According to hybrid DFT (HSE06), substitutional hydrogen on an oxygen site, H_O, in amorphous indium gallium zinc oxide (In:Ga:Zn = 5:1:3) (mean over sites) (remark: a learned potential made the glass; not checked against measurements; leaves out levels buried in the valence band, so may be too shallow; some of its traps are shallow in r2SCAN, and may ionise in a larger cell) has a filled KS defect level vs. CBM, q = -1 of -0.70 eV.

According to DFT (PBEsol), InLi2Mg (Fm-3m) has a unit-cell parameter a of 6.635 Å.

At the harmonic transition-state theory on r2SCAN+rVV10//rev-vdW-DF2 level, C2H6_ad → 2 CH3_ad on Mo(110) (remark: the same calculation in rev-vdW-DF2 missed its lab check on barriers; only an estimate, as no saddle converged) shows a log10 of the forward rate constant in s⁻¹ at 200 °C of -0.2, a log10 of the forward rate constant in s⁻¹ at 300 °C of 1.5, a log10 of the forward rate constant in s⁻¹ at 400 °C of 2.7, a base-10 logarithm of the per-site reverse rate constant in s⁻¹ at 300 °C and unit coverages of -7.3 and a log₁₀ of the surface reaction probability per collision from the gas phase at 300 °C of -9.9.

According to optB88-vdW//rev-vdW-DF2, the reaction SiO* → O* + Si* on Si-terminated NbSi2(10-12) (remark: not checked against measurements; the surface itself rearranges) has a reaction energy for separately adsorbed reactants and products of -0.44 eV.

According to ωB97X-D3(BJ), gaseous HOF⁻ (doublet, in loosely held pieces, anion of: hypofluorous acid) has a zero-point vibrational energy of 0.259 eV.

According to transition-state theory on rev-vdW-DF2//r2SCAN+rVV10, the reaction [C6H5N]H* + Hf(OtBu)4 → [C6H5N]Hf(OtBu)3* + tBuOH (Hf(OtBu)4 = tetrakis(tert-butoxo)hafnium) at a full inhibitor layer of aniline (bound by aniline + OH* → C6H6N* + H2O; 4.2 per nm²) on amorphous HfO2 surface with an OH density of 6.7 nm⁻² (1.19 nm² cell, gas at 10 Pa) (remark: not checked against measurements; crowded by its periodic images; from a constrained structure, not a true saddle; one patch of a glass that a learned potential made; the products lie above the transition state; with estimated vibrations) has a log10 of the surface reaction rate constant relative to the adsorbed state, k in s⁻¹, T = 250 °C of -20.7.

According to DFT (r2SCAN), an O atom (bonded to 2 In, 1 Ga and 1 Zn; 3.88 Å from the defect) at interstitial H (charge +1; as a hydroxyl; nearest metals Ga at 2.3 Å, Ga at 2.5 Å, Ga at 2.6 Å, In at 2.7 Å and In at 3.5 Å) in amorphous In-Ga-Zn oxide (In:Ga:Zn = 2:2:1) (remark: not checked against measurements; a learned potential made the glass; includes a lasting rearrangement of the glass; without the cell's charged background, about 0.2 eV higher per unit of positive charge; with the core hole its sign may differ) has an O 1s binding energy shift in the initial-state approximation, relative to the O mean in the pristine film of 0.05 eV and an initial-state O 1s core-level shift (CLS) from the same atom's binding energy in the pristine structure of 0.04 eV.

According to rev-vdW-DF2 on r2SCAN+rVV10 geometries, the reaction Si-O + HF → Si-F + H-O of one molecule with one Si-O bond in amorphous Si36F8O68 representing fluorosilicate glass (SiOF) with 7 at.% F (at one 1.62 Å bond picked for a low transition state, with the attacked Si bonded to 1 F and 3 O, and the leaving O to 2 Si at an angle of 122° to the bond) (remark: the same calculation in r2SCAN+rVV10 missed its lab check on reaction energies; the glass is a bond-switching model; the attacked bond doesn't fully break) has an energy of reaction from the separated gas molecule and glass, negative when energetically favored of -0.14 eV.

At the r2SCAN+rVV10 level, the reaction Hf(NMe2)4 → C8H23HfN4* + H* (by C-H scission; Hf(NMe2)4 = tetrakis(dimethylamido)hafnium) at a full inhibitor layer of (diethylamino)trimethylsilane (bound by SiMe3(NEt2) → SiC7H18N* + ½ H2; 2.0 per nm²) on bare W(110) slab (1.48 nm² cell) (remark: not checked against measurements; an unconfirmed saddle; the inhibitors move aside, over an unknown barrier) shows a transition-state energy relative to the separated reactants of 0.65 eV, a surface reaction barrier starting from the adsorbed state of 1.49 eV and an increase in TS energy caused by the inhibitor, relative to the uninhibited surface, each at its best site of 4.27 eV.

At the r2SCAN + defect scattering theory level, B at an interstitial site (B_i) in Ag (Fm-3m) shows a residual resistivity per atomic percent in the dilute limit of 6.34 μΩ cm per at.%.

According to DFT (r2SCAN), Nb5Te4 (I4/m) (r2SCAN structure) has a ρ₀λ product along a (constant mean free path approximation) of 30.3 ×10⁻¹⁶ Ω m², a product of bulk resistivity and electron mean free path for current along c, with constant mean free path of 16.5 ×10⁻¹⁶ Ω m² and a resistivity × mean free path (constant MFP, based on direction-averaged conductivity) of 23.7 ×10⁻¹⁶ Ω m².

According to DFT (r2SCAN), amorphous indium gallium zinc oxide (In:Ga:Zn = 1:3:6 in atomic ratio) with interstitial hydrogen (charge +1, as a hydroxyl whose O is bonded to Ga at 1.85 Å, Zn at 2.09 Å, with the next O 1.54 Å from H) (remark: a learned potential made the glass; this method's wavenumbers just missed their lab check) has a harmonic vibrational frequency of the O-H stretch of 2712 cm^-1, an O-H bond length of 1.016 Å and a Bader charge of the hydrogen atom of 0.64 e.

At the PBE0-D3(BJ) level, the gas-phase reaction B(NH2)(NMe2)2 → B(NMe2)2 + NH2 shows a B-N bond distance to the departing ligand in the reactant complex of 1.427 Å, a total bond order to the leaving ligand (Wiberg-Mayer analysis) of 1.17, a relaxed bond force constant k_relaxed for the bond that dissociates of 550 N/m, a Q_Bader(L), L = leaving ligand, reactant geometry of -0.75 e and a vertical electronic dissociation energy (unrelaxed fragments) of 537 kJ/mol.

According to rev-vdW-DF2, the SiH3OC(CH3)(CHC(CH3)(O)) adsorbate on the Si-terminated IrSi(011) slab (bulk lattice constants b < a < c) (remark: a lower, chelated state may have been missed) has a change in zero-point vibrational energy (ZPVE) upon adsorption of -0.02 eV, a Bader net charge Q_ads of -0.86 e, a ΔΦ (after minus before adsorption) at one adsorbate per 1.57 nm² of -0.61 eV and an upper end of the adsorbate's harmonic vibrational spectrum of 3081 cm^-1.

According to r2SCAN+rVV10, the etch step (*O)3SiCl + HF(g) → (*O)3SiF + HCl(g) (HF replacing Cl) on α-cristobalite SiO2(101) with a surface chlorine density of 4.9 nm⁻² (1.63 nm² cell) (remark: this method missed its lab check on barriers) has an E_act (adsorbed reactants → TS) of 1.31 eV, a transition-state energy relative to the separated reactants of 1.04 eV, a reverse barrier height measured from the adsorbed product state of 1.80 eV and an effective barrier (largest energy rise from an earlier to a later state along the pathway, including desorption) of 1.31 eV.

According to harmonic transition-state theory on RPBE//rev-vdW-DF2, the elementary step RuCl4* + AlCl3* → AlCl4* + RuCl3* on Al-terminated RuAl(100) (remark: close to its periodic image, so may depend on the cell's size) has a lg(kf/s⁻¹) at 200 °C, site-normalised, unit coverages of -1.3, a lg(kf/s⁻¹) at 300 °C, site-normalised, unit coverages of 1.1 and a lg(kf/s⁻¹) at 400 °C, site-normalised, unit coverages of 2.8.

According to r2SCAN+rVV10, single Ca atom on free-standing ML h-BN with an B-rich 5-7 tilt grain boundary (B-B bonds, misorientation 21.8°) (remark: this method missed its lab check) has a −ΔE_ads at the most stable site, relative to the free atom of 0.75 eV, an energy at the penetration transition state, referenced to the free atom of 4.37 eV, an adsorption energy at the most stable site relative to bulk Ca, negative if more stable than the bulk of 1.49 eV, a formation energy of the pass-through transition state, referenced to bulk Ca of 6.61 eV, a lowest-energy-site energy with respect to an adatom on the pristine monolayer of -0.55 eV and an energy at the through-sheet saddle point with respect to an adatom on the defect-free sheet of 4.57 eV.

According to transition-state theory on r2SCAN+rVV10, the reaction [C5HF6O2]* + MoCl5 → Cl* + [C5HF6O2]MoCl4 at a full inhibitor layer of hexafluoroacetylacetone (enol) (bound by Hhfac + NH2* → C5HO2F6* + NH3; 1.7 per nm²), less one molecule per cell, on amorphous Si3N4 with 4.3 NH2 and 4.3 NH per 100 Å² of surface (1.16 nm² cell, gas at 10 Pa) (remark: not checked against measurements; a higher saddle may lie on the way; its edge-sharing tetrahedra may be unusually reactive; one patch of a glass that a learned potential made; other bonds change too; the slab has a lower form; with estimated vibrations) has a log10(ν / s⁻¹) of the reaction out of the adsorbed state at 400 °C of 13.2 and a log10 of the surface reaction rate constant relative to the adsorbed state, k in s⁻¹, T = 400 °C of -2.1.

According to rev-vdW-DF2, H transfer to the surface (Si3H8* → SiH3SiHSiH3* + H*) on the Si-terminated (112) slab of tetragonal MoSi2 with a preadsorbed O layer of 12.1 atoms nm⁻² (1.24 nm² cell) (remark: this method missed its lab check on clean surfaces' barriers; the layer has a lower arrangement that the search missed; the surface itself rearranges; may include a further rebuilding of the surface; it binds differently on the clean surface) has an ETS(covered) − ETS(clean), both relative to the gas phase of 0.63 eV.

According to RPBE//rev-vdW-DF2, W(OH)F4* → WF4* + OH* on Si-terminated tetragonal WSi2(112) (remark: this method puts whole depositions too far uphill) has a reaction energy for separately adsorbed reactants and products of -0.52 eV.

According to PBEsol ΔSCF on HSE06 geometries, an O atom (bonded to 2 Ge at 1.73 to 1.74 Å with an angle of 128°; 4.8 Å into the amorphous GeO2 from the interface) in a stack of GeO2 on Ge(001) (remark: atoms' shifts narrowly missed their lab check; one small model of the interface) has an O 1s binding energy shift relative to the average inside the amorphous GeO2 of 0.26 eV, an O 1s BE shift due to initial-state effects, relative to the average BE inside the a-GeO2 layer of 0.13 eV and a final-state screening component of the O 1s XPS shift from the mean line in the bulk-like region of the amorphous GeO2 of 0.13 eV.

According to r2SCAN ΔSCF on r2SCAN+rVV10 geometries, a surface O atom (bonded to 2 H and Zn; donating 2 H bonds to O; 0.6 Å above the adsorbate-free surface's top heavy atom) beside reacted acetylacetone (enol) (split into C5H7O2 (on Zn) and H (on O)) on hydroxylated wurtzite ZnO(0001), with 5.6 bridging OH per nm² (coverage 0.92 per nm²) (remark: the slab has an unscreened polarization field; the slab's own field lowers the top's lines by roughly 0.2 eV against the substrate's; other products may be lower) has a BE(O 1s) relative to E_vac of the surface prior to adsorption (single-line experimental calibration) of 536.18 eV, an O 1s binding energy shift relative to the substrate peak of 2.91 eV and an O 1s initial-state shift vs. the substrate line of 1.11 eV.

At the transition-state theory on HSE06-D3(BJ)//r2SCAN+rVV10 level, the reaction aniline → NHPh* + H* (by N-H scission, opening one of the surface's Si-Si bonds) on Si(100) (2×1) reconstructed surface with every dimer atom capped by one Cl (1.18 nm² cell, gas at 10 Pa) (remark: r2SCAN+rVV10 missed its lab check on sticking probabilities; the product can fall back, so it assumes a further step that takes 1 s; with estimated vibrations) shows a log10 of the net turnover frequency in s⁻¹ at 150 °C, neglecting competing reactions of -15.5, a log10 of the net turnover frequency in s⁻¹ at 250 °C, neglecting competing reactions of -15.2, a log10 of the net turnover frequency in s⁻¹ at 350 °C, neglecting competing reactions of -15.1 and a log10 of the net turnover frequency in s⁻¹ at 450 °C, neglecting competing reactions of -14.9.

At the LAK on r2SCAN geometries level, an O atom (bonded to 2 In and 2 Zn; 3.05 Å from the defect) (the lower in coupling of 2 such) at an O vacancy holding one H (charge +1; as H on metal; the missing O was bonded to 1 In and 3 Zn; nearest metals Zn at 2.0 Å, Zn at 2.0 Å, In at 2.4 Å, Zn at 2.4 Å and Zn at 3.2 Å) in amorphous In-Zn oxide (In:Zn = 1:3) (remark: such values missed their lab check; a learned potential made the glass) shows a C_Q(¹⁷O) of -0.69 MHz.

According to rev-vdW-DF2, the reaction Rh(CH3C(O)CHC(CH2)O)(acac)* → Rh(acac)* + CH3C(O)CHC(CH2)O* on Si-terminated MnP-type RhSi(011) (axes b < a < c) (acac: acetylacetonate) (remark: the surface itself rearranges; the saddle is mainly another motion than the bond's breaking) has a Rh–O distance in the transition state, breaking bond of 2.56 Å, a magnitude of the imaginary frequency at the transition state in the rigid-slab approximation of 63 cm^-1, a Q_ads^TS (Bader, net) of -2.59 e and a ZPE difference between transition state and initial state of 0.00 eV.

According to HSE06 (relaxed in HSE06), N on O's site in amorphous InGaZnO4 (cooled at 270 K/ps) (at an O site originally bonded to Zn at 1.89 Å, Zn at 1.95 Å, Zn at 2.10 Å, In at 2.17 Å) (remark: a learned potential made the glass; not checked against measurements, and a related check on crystals missed; one site in one model) has a ΔE_rxn of O vacancy filling (½N2 reference, charge 0 → -1, EF = EC, negative when favored) of 0.08 eV and a ΔE_rxn of O vacancy filling (½N2 reference, charge +2 → -1, EF = EC, negative when favored) of -0.63 eV.

According to one-shot HSE06 on r2SCAN+rVV10 orbitals and geometries, an unsupported (111) nanosheet comprising 8 cationic layers of orthorhombic Pca21-Hf0.5Zr0.5O2 (polar axis c, Hf and Zr in alternate planes, with 1 × (F⁻ added on the positive face and O replaced by F on the negative face) per 45 Å² cell) (remark: not checked against measurements; the k-mesh can miss a band edge) has an ionization potential (IP) on the positive-polarization side of 8.16 eV, an ionisation energy I of the surface with negative bound charge of 7.45 eV, an electron affinity χ of the positively poled surface of 2.86 eV, a P− surface electron affinity of 2.15 eV and a computed bandgap (counting any surface states) of 5.31 eV.

At the scalar-relativistic Hartree-Fock level, a single gas-phase pair of neutral Re atoms (lowest electronic state found, head-on collision, by centre-of-mass energy) (remark: not checked against measurements; lacks spin-orbit coupling, which matters here) shows a turning-point distance for a collision energy of 10 eV of 1.730 Å, a turning-point distance for a collision energy of 30 eV of 1.461 Å and a turning-point distance for a collision energy of 100 eV of 1.209 Å.

At the hybrid DFT (HSE06) level, a Tc atom occupying a Si lattice site (TcSi) in 4H-CSi (on the quasi-cubic site of Si, net spin 2 μB at charge +1 and 1 μB at charge 0) (remark: such values missed their lab check) shows an E_rel (q = +1, from the q = 0 geometry) of 0.26 eV, a Huang–Rhys factor in charge state +1, starting from the geometry of charge state 0 of 4.1, an effective mode energy in charge state +1, one-dimensional +1/0 configuration coordinate of 51 meV, an E_rel (q = 0, from the q = +1 geometry) of 0.25 eV, a Huang–Rhys factor in charge state 0, starting from the geometry of charge state +1 of 4.0 and an effective mode energy in charge state 0, one-dimensional +1/0 configuration coordinate of 50 meV.

According to r2SCAN ΔSCF on r2SCAN+rVV10 geometries, a C atom (in C2H6N; bonded to 3 H and N; one of 2 alike) of the adsorbed product of the step SiMe3(NMe2) → SiMe3* + NMe2* on clean Ge(100)-p(2×2) surface with asymmetric dimers (coverage 0.78 per nm²) (remark: not checked against measurements; the product may have lower forms) has a shift in carbon 1s binding energy from its value for C bonded to 3 H and one N in N,N-dimethyltrimethylsilylamine vapour of -1.35 eV, an initial-state C 1s binding-energy shift vs. C bound to 3 H and N in gas-phase (dimethylamino)trimethylsilane (DMATMS) of 0.52 eV and a C 1s binding energy shift due to final-state screening (reference: carbon attached to 3 H and one N in an isolated SiMe3(NMe2) molecule) of -1.87 eV.

According to rev-vdW-DF2, CH3CH(CH2)OH on Rh(111) has a shortest C–Rh bond length between adsorbate and surface of 2.10 Å, a shortest O–Rh bond length between adsorbate and surface of 2.20 Å, a maximum C–C bond distance in the adsorbate of 1.52 Å and a carbon–oxygen bond length in the adsorbate of 1.47 Å.

At the ωB97M-V without VV10//ωB97X-D3(BJ) level, gaseous AlMe(OSiH3) (name: methyl(siloxo)aluminium) shows a dipole moment of 1.15 D.